DFT results

C$_{5}$FeO$_{5}$ (space group #15) by DD-PBE0 → calculated energy band gap 6.89 eV
CdHg3S4 (space group Pc) by revPBE0 (remark: doubtful: it includes the strain energy of another functional's geometry) → relative energy vs. I-42m ordering -0.098 meV/atom
Ni$_{8}$CuRhAl$_{10}$ (space group #139), (001) plane strained biaxially by +4.5% by DFT-PBEsol → density of electronic states g(E) within roughly 0.4 eV on either side of the Fermi level 0.423 states/eV per atom, E$_{strain}$ 24.94 meV/atom, average in-plane stress (σ$_{xx}$ + σ$_{yy}$)/2 (tensile > 0) 7.736 GPa
TiCo$_{2}$IrSi$_{5}$ (space group #156) by DFT-r2SCAN → density of electronic states g(E) within roughly 0.2 eV on either side of the Fermi level 0.484 states/eV per atom
Si$_{2}$H$_{2}$Cl$_{4}$ (space group #14) by HSE06+BSE → E$_{b}$ (lowest direct exciton) 1.945 eV, lowest bright exciton energy 3.979 eV, refractive index n at 589 nm with electron-hole interaction 1.755
NpAsTe (space group P4/nmm) by DFT (LDA) → density of electronic states g(E) within roughly 0.2 eV on either side of the Fermi level 2.890 states/eV per atom, electron spin polarization in an energy window around E$_{F}$ 92.37 %, highest spin moment of any atom 3.333 μB
BiTiO$_{3}$ (space group #194), in the GdTiO$_{3}$ lattice by PBEsol+SOC → density of electronic states g(E) within roughly 0.2 eV on either side of the Fermi level 0.541 states/eV per atom
ZrTiO$_{4}$ (space group #109), under 12 GPa pressure by PBEsol+U → volume per atom 11.0 Å³ per atom
KTlCdSnTe$_{4}$ (space group #23) by DFT-r2SCAN → lattice parameter a 7.345 Å, lattice parameter b 8.618 Å, c-axis lattice parameter 8.693 Å, theoretical density 5.946 g cm⁻³, average nearest-neighbour interatomic distance 3.012 Å
wolframite-type GaNbO$_{4}$ by DFT-PBEsol → Voigt–Reuss–Hill shear modulus 78.88 GPa, Young's modulus (Voigt–Reuss–Hill average) 209.6 GPa, VRH Poisson's ratio 0.329, v$_{L}$ (polycrystal) 7.229 km s⁻¹, polycrystalline transverse sound velocity 3.651 km s⁻¹
LuMn$_{2}$Sn$_{2}$ (space group #139), (100) plane strained biaxially by -4.5% by DFT-r2SCAN (remark: not the ground state) → magnetic moment 0.00 μ_B/atom
RbCO (space group #139) by r2SCAN+rVV10 (remark: doubtful) → hole effective mass m$_{h}$* harmonically averaged over directions 2.588 m_0